Calculated properties

r²SCAN-D4/SMD//B3LYP-D4 run on Si-Ge bond breaking by acid hydrolysis (H3O⁺, aqueous) in the SiH(OH)2-GeH3 cluster model of SiGe, direct mechanism with no adduct intermediate, 3 additional explicit waters, etchant concentration 1 mol/L (remark: this method missed its lab check; the change with temperature is unreliable; probably too high, as the hydronium must stay beside the bond; ωB97M-V's barriers for Ge and SiGe are far above those from measured etch rates) finished: log₁₀(k_TST/s⁻¹) per bond (80 °C, [etchant] = 1 M) = -5.7, log₁₀(k_TST/s⁻¹) per bond (160 °C, [etchant] = 1 M) = -4.2
DLPNO-CCSD(T)/CBS//B3LYP-D4 plus ωB97M-V/SMD solvation run on HF-mediated Si-H bond rupture of Si(OH)3-H with H3O⁺, in water, 3 additional explicit water molecules, 1 M preassociated etchant, associative pathway (remark: this method missed its lab check; the change with temperature is unreliable) finished: log10 of the per-bond transition state theory rate in s⁻¹ at 80 °C with 1 M preformed etchant complex = -0.1
r²SCAN-D4/SMD//B3LYP-D4 run on neutral hydrolysis of the B–O bond of the borosilicate glass model cluster B(OH)2–OSi(OH)3 in water, no extra explicit waters, [etchant] = 1 mol/L, direct path with no adduct formed (remark: this method missed its lab check; the change with temperature is unreliable) finished: base-10 logarithm of the per-bond Eyring rate (s⁻¹) in neat water at 80 °C = -7.8, base-10 logarithm of the per-bond Eyring rate (s⁻¹) in neat water at 160 °C = -4.9
r²SCAN-D4/SMD//B3LYP-D4 run on the aqueous cleavage of the In-N bond of In(OH)F(H2O)-NHIn(OH)2(H2O) (a cluster model of InN) by H2O2 (keeping its O-O bond), 3 further explicit waters, etchant at 1 mol/L, a path on which the metal first binds the new group (remark: this method missed its lab check; the change with temperature is unreliable; the metal has fewer neighbors than in many solids, so may react far more easily than its film; the metal may hold too few waters; ωB97M-V's barriers on metals are below measured ones; forms with a further bridge, which can be much lower, were left out) finished: log₁₀(k_TST/s⁻¹) per bond (80 °C, [etchant] = 1 M) = 3.4